DFT results

## Mo (Im-3m), random distribution of Ag on the Mo sublattice, concentration of 6.0 per 100 host sites
PBEsol results
minimum interatomic distance r<sub>min</sub> for Ag-Ag pairs: 2.69 angstrom
shortest Ag–Mo distance: 2.72 angstrom
minimum interatomic distance r<sub>min</sub> for Mo-Mo pairs: 2.54 angstrom